DFT results

Within DFT-r2SCAN, tetragonal Be<sub>24</sub>C<sub>9</sub>N<sub>4</sub> (I4/mmm, No. 139) is found to have a density of 2.33 g/cm³, an energy above competing phases of 36 meV/atom and a cohesive energy of 5.32 eV/atom.

Within DFT-r2SCAN, orthorhombic scandium platinum arsenide (Sc<sub>2</sub>PtAs) (Cmcm, No. 63) is found to have a density of 7.55 g/cm³, an energy above competing phases of 112 meV/atom, a cohesive energy of 5.50 eV/atom and a states at Fermi level of 0.56 per eV per atom.

Within DFT-r2SCAN, hexagonal thulium aluminum germanide (TmAl<sub>2</sub>Ge<sub>2</sub>) (P6<sub>3</sub>/mmc, No. 194) is found to have a density of 6.06 g/cm³, an energy above competing phases of 45 meV/atom and a states at Fermi level of 0.28 per eV per atom.

cubic actinium gallium aluminum oxide (Ac<sub>2</sub>GaAlO<sub>6</sub>) (Fm-3m, No. 225) was studied in DFT-r2SCAN, where its density equals 9.04 g/cm³, its energy above competing phases equals -2 meV/atom and its cohesive energy equals 6.33 eV/atom.